wurtzite silver bromide, (21$\bar{3}$0)-oriented surface by r2SCAN (remark: perhaps lowered by a distortion) -> surface energy 0.1 J/m²
NbV$_{7}$O$_{8}$ (I$\bar{4}$2m), (103)-oriented surface by r2SCAN -> surface energy 1.5 J/m²
Cr2Se2S (Pna21), (013) surface by r²SCAN+rVV10 (remark: may be polar) -> surface energy 0.8 J/m²
AgSbSe (P21/c), (10-2) surface by r2SCAN -> surface energy 0.1 J/m²
cotunnite hafnium oxide, (001)-oriented surface by r2SCAN -> surface energy 1.2 J/m²
Y$_{2}$Rh$_{2}$IrAuHg$_{2}$ (Pmmm), (111)-oriented surface by r²SCAN+rVV10 -> surface energy 1.7 J/m²
LiBe$_{4}$P$_{3}$ (I4mm), (105)-oriented surface by r2SCAN -> surface energy 0.5 J/m²
Ca3DyAlTi3O12 (Pc), (10-1) surface by r2SCAN -> surface energy 1.4 J/m²
CeCoB$_{4}$ (P4/mmm), (111)-oriented surface by r2SCAN -> surface energy 2.0 J/m²
MnFe$_{2}$B$_{2}$ (Cmmm), (101)-oriented surface by r2SCAN -> surface energy 2.5 J/m²
Tl$_{3}$In$_{2}$O$_{5}$(OH)$_{5}$ (Pmn2$_{1}$), (001)-oriented surface by r²SCAN+rVV10 (remark: may be polar) -> surface energy 1.1 J/m²
SrYMgZr$_{2}$N$_{5}$ (R3m), (0001)-oriented surface by r2SCAN (remark: may be polar) -> surface energy 1.7 J/m²